Q: What does r2SCAN+rVV10 give for C4H7N8NaO3 (P-1, No. 2)?
A: The bulk modulus divided by modulus of rigidity is 2.45, the longitudinal sound velocity is 4.75 km/s, the transverse elastic wave velocity vt is 2.44 km/s, the mean sound velocity vm is 2.73 km/s, the characteristic Debye temperature Θ is 386 K and the κL,min is 1.2 W m⁻¹ K⁻¹.